DFT results

F on O's site next to Zn on Al's site in alpha-Al2O3 (R-3c) (charge -1, spin 1/2, about C1 symmetry, nucleus: O with 4 Al at 1.86 to 1.98 Å, 3.17 Å from the atom with the most spin) was studied in DD-PBE0 on HSE06 geometries (remark: this charge is never the stable one), where its ¹⁷O isotropic hyperfine coupling constant equals -100 MHz, its electron–nuclear dipolar coupling constant T for ¹⁷O (A∥ = A_iso + 2T) equals -5.99 MHz, its ¹⁷O quadrupole coupling constant equals 2.28 MHz and its spin-up minus spin-down electron count in the atom's Voronoi cell equals 0.073 electrons.
Within PBEsol on HSE06 geometries, a Fe(Zr) center in baddeleyite (ZrO₂) (charge -2, spin 2, about C1 symmetry, nucleus: O with 2 Zr at 1.99 to 2.07 Å and 1 Fe at 2.11 Å, 2.11 Å from the atom with the most spin) is found to have a ¹⁷O isotropic hyperfine coupling constant of -10.5 MHz, an electron–nuclear dipolar coupling constant T for ¹⁷O (A∥ = A_iso + 2T) of -1.65 MHz, a ¹⁷O quadrupole coupling constant of -1.29 MHz and a spin-up minus spin-down electron count in the atom's Voronoi cell of 0.053 electrons.
The C(O)-F(O) complex in ferroelectric orthorhombic HfO₂ (charge 0, spin 1/2, on the O site with 3 Hf at a mean 2.10 Å and the O site with 4 Hf at a mean 2.18 Å, about C1 symmetry, nucleus: O with 4 Hf at 2.12 to 2.25 Å, 2.56 Å from the atom with the most spin) was studied in r2SCAN on HSE06 geometries (remark: this charge is never the stable one; the electron may be partly the host's own; in a test radical the isotropic part was over 25% off the all-electron value), where its ¹⁷O isotropic hyperfine coupling constant equals -32.1 MHz and its electron–nuclear dipolar coupling constant T for ¹⁷O (A∥ = A_iso + 2T) equals -9.50 MHz.
The Fe(Ga)-Liᵢ complex in β-Ga₂O₃ (charge +1, spin 5/2, on the Ga site with 6 O at a mean 2.00 Å, about C1 symmetry, nucleus: O with 3 Ga at 1.87 to 2.08 Å and 1 Fe at 2.11 Å, 2.11 Å from the atom with the most spin) was studied in DFT-HSE06, where its ¹⁷O isotropic hyperfine coupling constant equals -9.87 MHz, its electron–nuclear dipolar coupling constant T for ¹⁷O (A∥ = A_iso + 2T) equals -2.82 MHz, its ¹⁷O quadrupole coupling constant equals -2.54 MHz, its asymmetry parameter of the electric-field-gradient (EFG) tensor equals 0.32, its spin-up minus spin-down electron count in the atom's Voronoi cell equals 0.078 electrons and its l = 0 projected spin population in the atom's PAW sphere equals 0.006 electrons.